Calculated properties

Q: What does DFT (r2SCAN) give for 3C-SiC:Ge (F-43m, [Ge] = 3.0×10²¹ cm⁻³, 6.25% of C sites) (neutral dopants on a regular lattice, r2SCAN cell of the dopant-free crystal, SOC off) (remark: not checked against measurements)?
A: The mean energy of the Ge p level in the valence band (above the valence band edge) is -0.68 eV, the bottom of the Ge p level in the valence band (above the valence band edge) is -1.06 eV, the top of the Ge p level in the valence band (above the valence band edge) is -0.27 eV, the filling of the Ge p level in the valence band is 100 % and the share on Ge of the Ge p level in the valence band is 30 %.